First-principles data

β-Si3N4 (0001) facet functionalized with NH2 at 6.0/nm² and NH at 6.0/nm², surface N atom (bonded to 2 Si, and to Si of the adsorbate; 1.4 Å below the adsorbate-free surface's top heavy atom) beside the adsorbed product of the step N-H* + N-SiH3* → (N)2SiH2* + H2 (earlier: SiH3(NiPr2) binds at N-H and loses NiPr2 as HNiPr2), surface coverage 0.67 nm⁻²
functional: r2SCAN+rVV10
remark: the product may have lower forms
bond length N-Si: 1.74 Å
bond length N-Si (to the adsorbate): 1.76 Å

diamond cubic Si (Fd-3m), C on Si's site next to interstitial N, charge +1, Cs symmetry
functional: RPBE at r2SCAN's lattice
bond length N-Si (the shortest at the defect, 64-site cell, one k-point): 1.711 Å
bond length C-Si (the shortest at the defect, 64-site cell, one k-point): 1.880 Å

gaseous trisilylamine (SiH3(NSi2H6)), N atom (bonded to 3 Si), isolated, in vacuum
functional: r2SCAN+rVV10
bond length N-Si: 1.73 Å

α-quartz SiO2 (P3221, trigonal), nitrogen–gallium defect pair (N_O–Ga_Si), defect charge -1, C1 point symmetry
functional: HSE06 at r2SCAN's lattice
bond length N-Si (at the defect): 1.686 Å